DFT results

crystal & space group & case & theory & work function Φ [eV] & expt. \\
\hline
Pr₂InN(150) surface & Cmcm, no. 63 & - & r2SCAN meta-GGA & 2.95 & - \\
PtZnGe(100) surface & Pnma, no. 62 & - & r2SCAN meta-GGA & 4.36 & - \\
inverse perovskite La₃InO(111) surface & - & - & r2SCAN+rVV10 & 3.26 & - \\
orthorhombic NiSi(012) surface & Pnma, no. 62 & spin-paired calculation & r2SCAN meta-GGA & 4.67 & NiSi (Pnma): work function 4.84 eV \\
ScNb2B6 & P6/mmm & (11-26) surface & r2SCAN meta-GGA & 4.04 & - \\
Ta₃Ga₂(221) surface & P4/mbm, no. 127 & - & r2SCAN meta-GGA & 4.53 & - \\
Nb2CuSi2 & P4/mbm & (221) surface & r2SCAN meta-GGA & 4.46 & - \\
Ti₃CO₂(103) surface & Fddd, no. 70 & - & r2SCAN meta-GGA & 2.51 & - \\
W₂CoB₂(121) surface & Immm, no. 71 & spin-paired calculation & r2SCAN meta-GGA & 4.68 & - \\
BaAu₅(112̄1) surface & P6/mmm, no. 191 & - & r2SCAN+rVV10 & 3.82 & - \\
LaTh₃N₄(201) surface & Cmmm, no. 65 & - & r2SCAN meta-GGA & 2.14 & - \\
Zr₂Ni(110) surface & I4/mmm, no. 139 & - & r2SCAN meta-GGA & 3.67 & - \\
PaPt2Al & P63/mmc & (10-12) surface & r2SCAN meta-GGA & 3.67 & - \\
TbCu2In & Fm-3m & (110) surface & r2SCAN+rVV10 & 3.65 & - \\
Hf₂Sb₃Te(310) surface & Pnnm, no. 58 & - & r2SCAN+rVV10 & 4.35 & - \\
SrMg2Au & Cmcm & (010) surface & r2SCAN meta-GGA & 2.48 & - \\
Pd5Si & C2/m & (023) surface & r2SCAN meta-GGA & 4.95 & - \\
NbAu(110) surface & P4/nmm, no. 129 & - & r2SCAN meta-GGA & 4.68 & - \\
V₁₂CrSi₃(102) surface & Pmmm, no. 47 & - & r2SCAN meta-GGA & 3.96 & - \\
SrRhCd₂(130) surface & Cmcm, no. 63 & - & r2SCAN meta-GGA & 3.33 & - \\
Hf₃AlC(130) surface & Cmcm, no. 63 & - & r2SCAN meta-GGA & 3.96 & - \\
Sc₃Zr₂N₄(312̄) surface & C2/m, no. 12 & - & r2SCAN meta-GGA & 2.82 & - \\
SrTi₂As₂O(001) surface & P4/mmm, no. 123 & - & r2SCAN meta-GGA & 1.70 & - \\
ScZr₂N₃(101̄3) surface & P3̄m1, no. 164 & - & r2SCAN meta-GGA & 2.28 & - \\
V₃P(210) surface & P4₂/n, no. 86 & - & r2SCAN meta-GGA & 3.92 & - \\
MoB(114) surface & I4₁/amd, no. 141 & - & r2SCAN meta-GGA & 4.47 & - \\
Ti₂NbSn(110) surface & Fm3̄m, no. 225 & - & DFT (PBEsol) & 4.34 & - \\
Ti₂AlGe₃(110) surface & Amm2, no. 38 & - & r2SCAN meta-GGA & 4.26 & - \\
Nb₅In(110) surface & Cmmm, no. 65 & - & r2SCAN meta-GGA & 4.23 & - \\
Fe₂Pt(001) surface & I4₁/amd, no. 141 & - & r2SCAN meta-GGA & 4.61 & - \\
α-Nb₂C(201) surface & Pnma, no. 62 & - & r2SCAN meta-GGA & 3.84 & - \\
Y₂Zr₃Si₄(001) surface & P2₁/c, no. 14 & - & r2SCAN meta-GGA & 3.42 & - \\